Calculated properties

Formula & System & Theory & Shortest distance from the molecule's H to an inhibitor's H [Å] & Height of the precursor's Hf above the undisturbed layer's top heavy atom [Å] & Net Bader charge of the adsorbed molecule [e] \\
\hline
clean Cu(111) surface & tetrakis(dimethylamido)hafnium adsorbed on a full inhibitor layer of butanoic acid (bound by nPrCOOH → C4H7O2* + ½ H2; 6.1 per nm²), less one molecule per cell,, A = 1.48 nm² per cell & r2SCAN+rVV10 & 2.20 & 3.4 & 0.01 \\